First-principles data

Formula & Space group & Method & Enthalpy of formation [eV/atom] \\
\hline
Cu2Sc2Ge4O13 & P2_1/m & r2SCAN+U & -2.20 \\
AgVF5 & C2/c & r2SCAN+U & -2.51 \\
CaAg2AlF8 & P2/m & r2SCAN meta-GGA & -2.83 \\
Sr5GeSi2 & I4/mcm & r2SCAN meta-GGA & -0.55 \\